Computed values

Task: estimate the rev-vdW-DF2 result for Ru(C6H6)(chd) adsorbed on Ru(10-15) precovered with 1.2 chd per nm² (1.69 nm² cell, chd: 1,3-cyclohexadiene) (remark: this method missed its lab check on clean surfaces; an adsorbate's ring lies on the surface, and has nearly left its metal).
Answer: surface binding energy of the adsorbate, Eb (negative if bound) -3.26 eV

Task: estimate the PBE0-D3(BJ) on r²SCAN+rVV10 geometries result for the reaction Zr-O + H2S → Zr-SH + H-O of one molecule with one Zr-O bond in amorphous-phase ZrO2 (2 typical bonds, averaged) (remark: barely checked against measurements; a learned potential made the glass; probably about 0.2 eV too low, to judge by coupled cluster on molecules; the search is unsure in glasses with a metal; many such bonds gave no path; the molecule may have easier ways to react; at some sites the attacked bond doesn't fully break; at some sites a higher saddle may lie on the way).
Answer: reaction barrier measured from the free molecule and the empty glass 3.25 eV

Task: estimate the DD-r²SCAN result for the H_i–Sc_Hf center in HfZrO4 in Pc (net magnetization 1 μB (q = -1), 0 μB (q = -2)) (remark: one charge is never the lowest (negative U); a lower electronic state was found; the host also self-traps holes; such values missed their lab check).
Answer: vertical optical emission energy, defect to valence band, charge -2 before capture 1.11 eV

Q: What does one-shot HSE06 on r²SCAN+rVV10 orbitals and geometries give for a free-standing (110) film of 10 cation layers cut from rock salt (Fm-3m) GaN (2×2 cell, with 3 H2O taken up on each face per 50 Å² cell) (remark: not checked against measurements; the film's outer layers changed phase; sensitive to the arrangement of H; the k-mesh can miss a band edge)?
A: The electron affinity from the bulk CBM, averaged over both surfaces is 2.49 eV.

Task: estimate the HISS result for N on O's site near the interface of amorphous Al2O3 on β-Ga2O3(-201) (distance into β-Ga2O3 from interface 1: 1.1 Å) (remark: one site in one model; shallow levels aren't counted).
Answer: equilibrium charge state for EF at EV of β-Ga2O3 1 e and favored defect charge state with the Fermi level at EC of β-Ga2O3 -1 e

Task: estimate the ωB97X-D3(BJ) result for the ReCl5 + SiHCl3 → Re(SiCl3)Cl4 + HCl silylation transition state in the gas phase (on the S = 1 surface).
Answer: breaking Re–Cl bond length 2.48 angstrom, Mayer bond order (MBO) of the Re–Cl bond being broken 0.65, breaking H–Si bond length 1.82 angstrom, Mayer bond order (MBO) of the H–Si bond being broken 0.25, length of the developing rhenium–silicon bond 2.73 angstrom and MBO(Re···Si) for the bond being formed 0.59

Task: estimate the r²SCAN-D4//ωB97X-D3(BJ) result for the reactant complex of the gas-phase protolysis MoH2Cp2 + HBr → MoHCp2Br + H2 (spin singlet) (remark: not checked against measurements).
Answer: H(298 K) − ΣH(free reactants, 298 K) -38.9 kJ mol⁻¹

Task: estimate the r²SCAN+rVV10 result for an Al atom (in CH3AlCl2; bonded to C and 2 Cl, and to 2 Si and 2 Ti of the surface) of reacted AlMeCl2 (inserted into a surface bond) on bare C54-TiSi2(001) (coverage 0.64 per nm²) (remark: the thin slab distorts; the surface is metastable, as it has a lower form; other products may be lower).
Answer: d_Al-C 2.07 angstrom, shortest Al-Cl bond distance 2.32 angstrom, distance from Al to its farthest bonded Cl neighbor 2.36 angstrom, minimum adsorbate–substrate bond length d(Al–Si) 2.59 angstrom, max. Al-Si bond length (adsorbate-substrate) 2.66 angstrom and minimum adsorbate–substrate bond length d(Al–Ti) 2.77 angstrom

Task: estimate the HSE06 on r²SCAN geometries result for 4H-SiC (P63mc) with O on 6.25% of the C sites (3.0×10²¹ cm⁻³) (periodic array of neutral dopants, site beside 4 Si (hexagonal), at the undoped r2SCAN lattice, site symmetry m, no spin-orbit coupling) (remark: not checked against measurements; the structure may be peculiar to so small a cell; another form is close in energy, and other methods may prefer it; the conduction band edge is ill-defined).
Answer: shift on doping of the fourth-lowest level into which the conduction band edge splits 0.473 eV, spectral weight, fourth-lowest split CBM level 10 %, shift on doping of the fifth-lowest level into which the conduction band edge splits 0.568 eV and spectral weight of the fifth-lowest level into which the conduction band edge splits 10 %

Task: estimate the transition-state theory with Eckart tunneling on ωB97M-V//ωB97X-D3(BJ) result for the gas-phase insertion VCl4 + SiF2 → V(SiClF2)Cl3 (remark: this method missed its lab check on rates; overstated, as the saddle lies below the reactants; may be far slower at low pressure).
Answer: log10(k∞/cm³ molecule⁻¹ s⁻¹) at 100 °C -13.5, log10(k∞/cm³ molecule⁻¹ s⁻¹) at 200 °C -13.6, log10(k∞/cm³ molecule⁻¹ s⁻¹) at 300 °C -13.6 and log10(k∞/cm³ molecule⁻¹ s⁻¹) at 400 °C -13.6

Task: estimate the rev-vdW-DF2 result for the bond-breaking step Mo(CH2CHCHCH2)3* → Mo(CH2CHCHCH2)2(CH2CHCHCH)* + H* on oxygen-precovered molybdenum (110), 11.4 O nm⁻² (supercell area of 1.75 nm²) (remark: this method missed its lab check on clean surfaces' barriers; the layer has a lower arrangement that the search missed; a lower path may have been missed).
Answer: intrinsic activation energy of the surface step, from the adsorbed reactant 0.67 eV

Task: estimate the result of a mean-field microkinetic model on r²SCAN+rVV10//rev-vdW-DF2 (worse than guessing on published processes) for thermal ALD, film: HfN, starting surface: HfN(100), mixed Hf/N termination, pulse sequence: HfI4, NH3, H2 (doses: 10 Pa for 2 s then 100 Pa for 10 s then 100 Pa for 10 s, with 5 s purges) (remark: this model missed its lab check; the model lacks some of a nitride's states, so a lack of growth may be false; no growth of HfN; that may be false, as this functional puts deposition too far uphill).
Answer: net Hf atom uptake per ALD cycle at 100 °C 0.00 atoms/nm², net N atom uptake per ALD cycle at 100 °C 0.00 atoms/nm², net Hf atom uptake per ALD cycle at 200 °C 0.00 atoms/nm², net N atom uptake per ALD cycle at 200 °C 0.00 atoms/nm², net Hf atom uptake per ALD cycle at 300 °C 0.00 atoms/nm² and net N atom uptake per ALD cycle at 300 °C 0.00 atoms/nm²

Task: estimate the r²SCAN-D4//ωB97X-D3(BJ) result for the gas-phase oxidative addition Ru(CO)4 + GeH4 → RuH(GeH3)(CO)4 (remark: the same calculation in ωB97M-V missed its lab check on transition metals' reaction enthalpies).
Answer: enthalpy change from reactants to products at 298 K -143.9 kJ mol⁻¹

Task: estimate the r²SCAN on r²SCAN+rVV10 geometries result for a C atom (in C5CrO5; bonded to O and Cr; C-O 1.15 Å, C-Cr 1.83 Å) of the adsorbed product of the step Cr(CO)6 → Cr(CO)5* + CO on α-cristobalite SiO2(101) slab with single (Q3) silanols at a coverage of 4.9 nm⁻² (coverage = 0.61/nm2) (remark: the product may have lower forms).
Answer: net Bader charge of the carbon atom in the ground state 0.88 e

Task: estimate the LAK + Landauer transport result for substitutional Sn on Ni sites at the Σ3 (111)[1-10] STGB in CsCl-structured NiAl (GB solute coverage = 7.04 atoms nm⁻²) (remark: the same calculation in r2SCAN missed its lab check on pure metals' clean boundaries; the solute changed the boundary's structure; may not be converged).
Answer: added area-specific resistance vs. the undoped boundary 0.482 fΩ m², ASR (area-specific resistance) 1.20 fΩ m², electron reflection coefficient R (mean) 56.4 % and Landauer conductance per unit area 0.4701 ×10¹⁵ S/m²

Q: What does HSE06-D3(BJ)//r²SCAN+rVV10 with a ωB97M-V cluster correction give for the reaction N-H* + ZnMe2 → N-ZnMe* + CH4 (first ligand exchange) on β-Si3N4(0001) terminated with 6.0 NH2 and 6.0 NH groups per nm² (cell area 1.50 nm²) (remark: r2SCAN+rVV10 missed its lab check on barriers)?
A: The reaction barrier with respect to the adsorbed initial state is 1.48 eV, the energy of the transition state with respect to the infinitely separated reactants is 0.87 eV, the reverse activation energy relative to the adsorbed products is 1.84 eV and the overall barrier Eb (biggest climb from any state to a downstream state, up to and including desorption) is 1.48 eV.

Q: What does rev-vdW-DF2 give for H2O2 on the bare copper (100) surface (coverage 0.99 per nm², reacted: split into 2 × OH (on Cu), 1 O-O bond opened) (remark: the same calculation in r2SCAN+rVV10 missed its lab check; other products may be lower)?
A: The adsorption energy with surface reaction, referenced to the gas-phase molecule (exothermic negative) is -3.89 eV.

Task: estimate the HSE06 on r²SCAN geometries result for an O atom (bonded to 2 Ga and 1 Zn; 2.80 Å from the defect) at interstitial H (charge -1; as H on metal; nearest metals Ga at 1.6 Å, Ga at 2.5 Å, Ga at 2.9 Å, Ga at 3.0 Å and Ga at 3.2 Å) in non-crystalline Ga-Zn oxide of metal composition Ga:Zn = 2:1 (remark: such values missed their lab check; a learned potential made the glass; usually not the lowest form at this charge).
Answer: NQCC C_Q for ¹⁷O 6.14 MHz

Task: estimate the ωB97M-V//ωB97X-D3(BJ) result for the reactant complex of the gas-phase protolysis TaCl5 + CH3C(O)OH → Ta(CH3C(O)O)Cl4 + HCl (singlet) (remark: not checked against measurements).
Answer: H(298 K) − ΣH(free reactants, 298 K) -101.0 kJ mol⁻¹

Task: estimate the LAK with a full core hole on r²SCAN geometries result for an O atom (neighbours Ga at 1.83 Å (which has 4 O), Ga at 1.86 Å (5 O), Zn at 2.24 Å (4 O)) in amorphous In-Ga-Zn oxide (In:Ga:Zn = 2:3:1) (defect-free, quenched sample 2, 1 eV broadening, energy scale calibrated to ZnO's measured peak) (remark: such values missed their lab check; a learned potential made the glass).
Answer: photon energy at which the O K-edge absorption cross section first reaches 0.25 Mb 532.31 eV, O K-edge absorption centroid position in the 528–548 eV window 538.49 eV, O K-edge XANES peak energy (peak 1 of 2) 533.9 eV and energy position of oxygen K-edge XANES peak 2 of 2 537.3 eV

Task: estimate the r²SCAN result for an O atom (bonded to 4 Ga; 3.86 Å from the defect) at interstitial H (charge -1; as a hydroxyl; nearest metals Ga at 2.2 Å, In at 2.6 Å, Ga at 2.8 Å, Ga at 2.8 Å and Ga at 3.1 Å) in amorphous In-Ga oxide (In:Ga = 1:5) (remark: not checked against measurements; a learned potential made the glass; metals trap two of the electrons, and in HSE06 such forms are almost never as stable as charge +1; includes a lasting rearrangement of the glass; without the cell's charged background, about 0.2 eV higher per unit of positive charge; with the core hole its sign may differ).
Answer: initial-state contribution to the O 1s binding energy shift from the average over O atoms in the defect-free film -0.06 eV and initial-state oxygen 1s core-electron binding energy minus that of the same atom without the defect -0.03 eV

Q: What does r²SCAN give for Ti on the Al site at the Σ11 (113)[1-10] symmetric tilt GB in L1_2 Al3Sc (GB solute coverage = 0.9 atoms nm⁻²) (remark: not checked against measurements)?
A: The lowest segregation energy relative to the same kind of site in bulk Al3Sc (negative if bound) is -0.29 eV.

Q: What does HSE give for a near-interface V_Ge at pseudomorphic Ge on the (001) face of Si (3.6 Å into Ge from interface 1, 4-fold Ge-coordinated site) (remark: one site in one model; this method missed its lab check)?
A: The Fermi contact coupling of 73Ge at the atom carrying the most spin, charge state -1 is -219.3 MHz.

Q: What does GGA-PBEsol give for polar orthorhombic (Pca21) ZrO2 with Zn on 6.25% of the cation sites and W on 6.25% of the cation sites (stress-free, one quasi-random Zr28Zn2W2O64 cell, lowest unconstrained path found for polarization reversal in 32 formula units) (remark: not checked against measurements)?
A: The energy barrier to polarisation reversal, ΔEb is 15.0 meV per formula unit.

Q: What does r²SCAN give for Ga-vacancy defect near the interface of a pseudomorphically strained In0.5Ga0.5As epilayer on InP(001) (5.2 Å into the In0.5Ga0.5As from interface 1, at a site bonded to 4 As, Fermi level at the VBM of In0.5Ga0.5As, against α-Ga) (remark: one site in one model; the defect moves or rebonds away from this site; not checked against measurements)?
A: The formation energy (q = +3) is 3.62 eV and the formation energy (q = 0) is 3.48 eV.

Q: What does r²SCAN give for an O atom (bonded to 2 In, 1 Ga and 1 Zn; 2.62 Å from the defect) at interstitial H (charge -1; as a hydroxyl; nearest metals Zn at 2.6 Å, Zn at 2.6 Å, In at 2.6 Å, In at 2.8 Å and In at 2.8 Å) in amorphous In-Ga-Zn oxide (In:Ga:Zn = 2:1:3) (remark: such values missed their lab check; a learned potential made the glass; it may ionize in a larger cell; metals trap two of the electrons, and in HSE06 such forms are almost never as stable as charge +1; includes a lasting rearrangement of the glass)?
A: The NQCC C_Q for ¹⁷O is -3.36 MHz and the quadrupolar asymmetry is 0.77.

Task: estimate the GGA-PBEsol result for the band of the S-H stretch of weakly hydrogen-bonded SH2 bonded to Zn (the 2nd highest in wavenumber of 3 such; one mode per cell) at the reacting site before the step S-H* + SiMe3(NMe2) → S-SiMe3* + HNMe2 on cubic (zinc-blende) ZnS(110) with H2S adsorbed two-thirds molecularly and one-third dissociatively as SH and H, at one molecule per surface Zn site (1.2 nm² surface cell).
Answer: harmonic normal-mode frequency 2211 cm-1

Task: estimate the optB88-vdW//rev-vdW-DF2 result for CH3 adsorbate on the Si-terminated (111) surface of CoSi2 precovered with 3.4 C₂H₅C₅H₄ per nm² (supercell area of 1.49 nm²) (remark: the same calculation in rev-vdW-DF2 missed its lab check on clean surfaces; the layer has a lower arrangement that the search missed; the clean surface's cell may differ in width).
Answer: ΔE_ads relative to the clean surface (positive = weaker adsorption) -0.03 eV

Q: What does r²SCAN on HSE06 geometries give for the Mg_Al–C_Al center in α-Al2O3 in R-3c (charge +3, spin 3/2, about C1 symmetry, nucleus: Mg with 6 O at 1.94 to 2.11 Å, part of the defect, 3.57 Å from the atom with the most spin) (remark: the ground state is unsure)?
A: The ²⁵Mg nuclear quadrupole coupling constant is 10.7 MHz and the site spin magnetisation (Voronoi-cell integration) is 0.000 electrons.

Q: What does r²SCAN give for the Mn_N defect in Nb4N3 in I4/mmm (lowest-energy inequivalent site) (remark: not checked against measurements)?
A: The solution energy of Mn relative to bulk Mn and N2 is 6.58 eV.

Task: estimate the r²SCAN on r²SCAN+rVV10 geometries result for a Ga atom (bonded to 3 Cl, and to O of the surface) of intact adsorbed GaCl3 on Ir(111)-(2×2) with 0.25 ML of O in fcc sites (coverage = 0.98/nm2) (remark: at best metastable, as a reacted form is lower).
Answer: net Bader charge of the gallium atom in the ground state 1.66 e, Bader charge on core-ionised Ga, counting the hole's positive charge 1.89 e and change in adsorbate Bader electron population from the ground state to the core-hole state (overestimates electron transfer) 0.56

Task: estimate the PBE0-D3(BJ) on r²SCAN+rVV10 geometries result for the reaction B-N + HCl → B-Cl + H-N of one molecule with one B-N bond in a-BN (sp²) (at a typical 1.46 Å bond making B–N–B angles of 121° and 129°, target B bonded to 3 N, leaving N to 3 B) (remark: the glass is a bond-switching model).
Answer: calculated supercell bandgap at the Γ point prior to insertion of the molecule 4.21 eV